Simulation summary

According to r²SCAN, hexagonal tantalum(III) nitride (P-6m2) (WC structure, uniaxial tensile stress along [2-1-10] superimposed on a constant 4 GPa hydrostatic pressure, stress and strain measured from the pressurized state) (remark: not checked against measurements) has an ideal tensile strength σ_ideal at the first Cauchy stress maximum of 69.1 GPa and an ε_eng at peak tensile stress of 25 %.

At the GGA-PBEsol level, an ordered alloy formed by replacing 1 out of every 8 Ga atoms with Y in gallium monoarsenide (F-43m) (F-43m Ga7YAs8 cell, zero net charge, [111] tensile loading, transverse and shear stresses relaxed) (remark: not checked against measurements; earlier instabilities weren't tested) shows an ideal tensile strength σ_ideal at the first Cauchy stress maximum of 8.31 GPa, an ε_eng at peak tensile stress of 13.2 % and a change in ideal tensile strength relative to the pure host of -35.3 %.

According to GGA-PBEsol, TiAl (P4/mmm) (L10 structure, in tension along [001], other stresses relaxed) (remark: the same calculation in r2SCAN missed its lab check; in r2SCAN an instability sets in before the peak) has an ideal tensile strength σ_ideal at the first Cauchy stress maximum of 29.8 GPa.

At the RPBE level, cubic aluminium (Fm-3m) (under uniaxial tension along [111], all other stress components relaxed) (remark: the same calculation in r2SCAN missed its lab check; in r2SCAN an instability sets in before the peak) shows an ideal tensile strength σ_ideal at the first Cauchy stress maximum of 10.2 GPa.

According to GGA-PBEsol, CaF2 (Fm-3m) (fluorite-type structure, in tension along [110], other stresses relaxed) (remark: the same calculation in r2SCAN missed its lab check; in r2SCAN an instability sets in before the peak) has an ideal tensile strength σ_ideal at the first Cauchy stress maximum of 11.6 GPa.

According to RPBE, a perfect crystal of fcc Rh (pulled normal to (111) at 0 K with the lateral lattice held and no shear, in its smallest cell, which allows no slip) (remark: not checked against measurements) has an ideal tensile strength σ_max (peak normal stress) of 35.0 GPa.

At the RPBE level, RuSi (Pm-3m) (in tension along [111], other stresses relaxed) (remark: the same calculation in r2SCAN missed its lab check; in r2SCAN an instability sets in before the peak) shows an ideal tensile strength σ_ideal at the first Cauchy stress maximum of 18.5 GPa.

At the r²SCAN level, cubic ruthenium monoaluminide (Pm-3m) (under uniaxial tension along [100], all other stress components relaxed) (remark: this method missed its lab check) shows an ideal tensile strength σ_ideal at the first Cauchy stress maximum of 26.5 GPa and a theoretical strength as a fraction of the modulus of elasticity E of 0.109.

At the RPBE level, cubic carbon (Fd-3m) (under uniaxial tension along [210], all other stress components relaxed) (remark: the same calculation in r2SCAN missed its lab check; in r2SCAN an instability sets in before the peak) shows an ideal tensile strength σ_ideal at the first Cauchy stress maximum of 119.2 GPa.

According to RPBE, an ordered alloy formed by replacing 1 out of every 8 Al atoms with Fe in aluminium nitride (P63mc) (wurtzite-type, uncharged Al7FeN8 cell in space group P3m1, [0001] tensile loading with all other stresses relaxed to zero) (remark: not checked against measurements; earlier instabilities weren't tested) has an ideal tensile strength σ_ideal at the first Cauchy stress maximum of 34.1 GPa, an ε_eng at peak tensile stress of 15 % and a change in ideal tensile strength relative to the pure host of -4.1 %.

At the RPBE level, the Σ3 (111)[1-10] symmetric tilt grain boundary in bcc W (tension normal to the boundary at 0 K, lateral lattice fixed, 30-site bicrystal, minimum width 4.5 Å, boundary spacing 14 Å, 450 eV cutoff) (remark: not checked against measurements; usually a few % past an instability) shows an ideal tensile strength σ_max (peak normal stress) of 41.9 GPa.

At the GGA-PBEsol level, Ge (Fd-3m) (in tension along [210], other stresses relaxed) (remark: the same calculation in r2SCAN missed its lab check) shows an ideal tensile strength σ_ideal at the first Cauchy stress maximum of 11.5 GPa.

According to r²SCAN, TaAl3 (I4/mmm) (D022 structure, in tension along [001], other stresses relaxed) (remark: this method missed its lab check; in r2SCAN an instability sets in before the peak) has an ideal tensile strength σ_ideal at the first Cauchy stress maximum of 33.3 GPa and a theoretical strength as a fraction of the modulus of elasticity E of 0.117.

At the RPBE level, cubic nickel monoaluminide (Pm-3m) (under uniaxial tension along [110], all other stress components relaxed) (remark: the same calculation in r2SCAN missed its lab check; in r2SCAN an instability sets in before the peak) shows an ideal tensile strength σ_ideal at the first Cauchy stress maximum of 21.8 GPa.

According to RPBE, cubic iridium (Fm-3m) (uniaxial tension along [100] superimposed on a constant hydrostatic pressure of 8 GPa, other stress components relaxed, stress and strain relative to the hydrostatic state) (remark: not checked against measurements; in r2SCAN an instability sets in before the peak) has an ideal tensile strength σ_ideal at the first Cauchy stress maximum of 51.1 GPa and an ε_eng at peak tensile stress of 27.5 %.

At the GGA-PBEsol level, cubic titanium(III) nitride (Fm-3m) (under uniaxial tension along [110], all other stress components relaxed) (remark: the same calculation in r2SCAN missed its lab check; in r2SCAN an instability sets in before the peak) shows an ideal tensile strength σ_ideal at the first Cauchy stress maximum of 58.9 GPa.